DFT results

DD-PBE0 on r2SCAN+rVV10 geometries gives perovskite-type SrTiO3 in which calcium replaces 4 of the strontium atoms in 8 formula units (one quasi-random cell, (001) film at -2% biaxial strain, space group P42mc) (remark: not checked against measurements; for one orientation of the dopants) a calculated band gap of 3.8 eV.
HSE06 on r2SCAN+rVV10 geometries predicts that a 5-layer stack of MoS2 in AbA BcB CbC BaB AcA stacking (sites lettered from the bottom, anions in capitals) (remark: not checked against measurements) has a calculated band gap of 1.5 eV.
HSE06 predicts that polar orthorhombic HfO2 (space group Pca2_1) with 6.25% of the cations replaced by La and 6.25% by Nb (stress-free, one quasi-random Hf28La2Nb2O64 cell) (remark: not checked against measurements) has a calculated band gap (counting any defect levels) of 4.7 eV.
HSE06 on r2SCAN+rVV10 geometries predicts that polar orthorhombic (Pca21) ZrO2 with Ge on 6.25% of the cation sites ((001) film at 0% biaxial strain, one quasi-random Zr30Ge2O64 cell, lowest unconstrained path found for polarization reversal in 32 formula units) has a calculated band gap (at the transition state) of 5.6 eV.
HSE06 predicts that P21/c-phase Hf0.5Zr0.5O2 doped with silicon (6.25% of cations) and containing uncompensated oxygen vacancies (1.56% of oxygen sites) (stress-free, one quasi-random Hf15Zr15Si2O63 cell) (remark: not checked against measurements) has a calculated band gap (counting any defect levels) of 3.7 eV.
HSE06 predicts that wurtzite Ga0.75Sc0.25N containing 33.3 at.% aluminum relative to total cations (stress-free, one quasi-random Ga20Al16Sc12N48 cell) (remark: this method missed its lab check) has a calculated band gap (counting any defect levels) of 4.3 eV.
r2SCAN predicts that polar orthorhombic (Pca21) Hf0.5Zr0.5O2 with Ti on 6.25% of the cation sites ((001) film at -2% biaxial strain, one quasi-random Hf15Zr15Ti2O64 cell) (remark: not checked against measurements) has a calculated band gap (counting any defect levels) of 3.4 eV.
HSE06 on r2SCAN+rVV10 geometries gives O-deficient, La-doped monoclinic Hf0.5Zr0.5O2 (P21/c), 6.25% of cation sites holding La and 1.56% of O sites empty for charge neutrality (clamped to the polar phase's (001) plane at +2% biaxial strain, in its own lowest orientation, one quasi-random Hf15Zr15La2O63 cell) (remark: not checked against measurements) a calculated band gap (counting any defect levels) of 5.0 eV.
HSE06 on r2SCAN+rVV10 geometries gives O-deficient, Sc-doped monoclinic ZrO2 (P21/c), 6.25% of cation sites holding Sc and 1.56% of O sites empty for charge neutrality (clamped to the polar phase's (111) plane at +1% biaxial strain, in its own lowest orientation, one quasi-random Zr30Sc2O63 cell) (remark: not checked against measurements) a calculated band gap (counting any defect levels) of 5.0 eV.
PBEsol gives vacancy-compensated Y-doped Pca2₁ ZrO2, Y on 6.25% of cation sites and vacancies on 1.56% of O sites (clamped to the polar phase's (111) plane at 0% biaxial strain, in its own lowest orientation, one quasi-random Zr30Y2O63 cell) (remark: not checked against measurements) a calculated band gap (counting any defect levels) of 3.3 eV.
PBEsol gives perovskite CaTiO3 with 1 Sc for Ti and 1 F for O in 8 formula units (lowest arrangement found, stress-free, space group P1) (remark: not checked against measurements) a calculated band gap of 2.5 eV.
LDA predicts that wurtzite Al0.75Sc0.25N with O on 6.25% of the anion sites and compensating vacancies on 2.08% of the cation sites (stress-free, one quasi-random Al35Sc12N45O3 cell) (remark: the same calculation in HSE06 missed its lab check) has a calculated band gap (counting any defect levels) of 3.2 eV.
LDA predicts that a 5-layer stack of WS2 in AbA BcB AbA BcB AbA stacking (sites lettered from the bottom, anions in capitals) (remark: not checked against measurements) has a calculated band gap of 1.0 eV.
HSE06 on r2SCAN+rVV10 geometries gives Zn and Hf co-doped wurtzite AlN (16.7% and 16.7% of cation sites, respectively) ((0001) film at +2% biaxial strain, one quasi-random Al32Zn8Hf8N48 cell) (remark: this method missed its lab check) a calculated band gap (counting any defect levels) of 3.3 eV.
HSE06 on r2SCAN+rVV10 geometries gives α-PbO2-type TiO2 with 2 Ga for Ti and 1 W for Ti in 8 formula units (lowest arrangement found, stress-free, space group P1) (remark: not checked against measurements; the α-PbO2-type cell's phonons weren't tested) a calculated band gap of 4.1 eV.
HSE06 on r2SCAN+rVV10 geometries predicts that wurtzite GaN with Lu on 8.33% of the cation sites ((0001) film at -3% biaxial strain, one quasi-random Ga44Lu4N48 cell, lowest unconstrained path found for polarization reversal in 48 formula units) has a calculated band gap (at the transition state) of 3.3 eV.
PBEsol gives an anatase-type TiO2–ZrO2 superlattice with (001) stacking (1 and 1 cation planes in turn, stress-free, space group C2) (remark: not checked against measurements) a calculated band gap of 2.6 eV.
HSE06 on r2SCAN+rVV10 geometries predicts that rutile TiO2 ((110) film strained 50% of the way to the lattice of RhO2, space group Ima2) (remark: not checked against measurements) has a calculated band gap of 3.4 eV.
HSE06 on r2SCAN+rVV10 geometries gives monoclinic ZrO2 (P21/c) containing Nb substituents at 12.5% of cation sites, with charge neutrality kept by cation vacancies at 3.12% of cation sites (stress-free, one quasi-random Zr27Nb4O64 cell) (remark: not checked against measurements) a calculated band gap (counting any defect levels) of 4.6 eV.
r2SCAN+rVV10 predicts that ZrO2 (monoclinic, P21/c) (clamped to the polar phase's (111) plane at +3% biaxial strain, in its own lowest orientation) (remark: not checked against measurements) has a calculated band gap of 4.4 eV.
r2SCAN+rVV10 predicts that the nonpolar orthorhombic Pbcn polymorph of HfO2 at cation fractions of 12.5% Ga and 12.5% Ta (stress-free, one quasi-random Hf24Ga4Ta4O64 cell) (remark: not checked against measurements) has a calculated band gap (counting any defect levels) of 4.2 eV.
HSE06 on r2SCAN+rVV10 geometries predicts that polar orthorhombic HfO2 (space group Pca2_1) with 12.5% of the cations replaced by Sc and 12.5% by Nb (stress-free, one quasi-random Hf24Sc4Nb4O64 cell, uniform polarization reversal through the tetragonal structure) has a calculated band gap (at the transition state) of 4.8 eV.
r2SCAN+rVV10 predicts that Y-doped rocksalt Al0.75Sc0.25N with 12.5% of the cation sites substituted (stress-free, one quasi-random Al30Sc12Y6N48 cell) (remark: the same calculation in HSE06 missed its lab check) has a calculated band gap (counting any defect levels) of 1.4 eV.
PBEsol predicts that vacancy-compensated Sr-doped Pca2₁ HfO2, Sr on 3.12% of cation sites and vacancies on 1.56% of O sites ((111) film at +3% biaxial strain, one quasi-random Hf31SrO63 cell) (remark: not checked against measurements) has a calculated band gap (counting any defect levels) of 3.7 eV.